| Formula | Space group | Case | Functional | Remark | DOS within ~0.2 eV of E_F [states/eV per atom] |
|---|---|---|---|---|---|
| rhombohedral Ta3C2 | R-3m, no. 166 | (11-20) facet, 10.9 Å thin film | HSE06 hybrid DFT | - | 0.403 |
| orthorhombic VIr5 | Cmmm, no. 65 | - | rMS-RPBEl | - | 0.617 |
| tetragonal ThPt2B2C | I4/mmm, no. 139 | (100) facet, 5.7 Å thin film | SOGGA | - | 0.563 |
| rhombohedral SrMg2Au4Al | R-3m, no. 166 | (10-10) facet, 3.9 Å thin film | r2SCAN meta-GGA | - | 0.535 |
| ZrAu2Al2 | - | (100) slab, about 8 Å thick, with gallium in place of the outermost aluminum | r2SCAN meta-GGA | doubtful: the cells may differ in a second way, such as a distortion that only some of them made, so their differences needn't come from the stated change | 0.508 |
| TiSe | P-6m2 | (11-20) surface, 11.8 Å film | r2SCAN+SOC | - | 0.484 |
| rhombohedral Zr3N2 | R3m, no. 160 | - | r2SCAN+SOC | - | 0.705 |
| D019 MoIr3 | - | (0001) facet, 4.4 Å thin film | r2SCAN+SOC | - | 1.033 |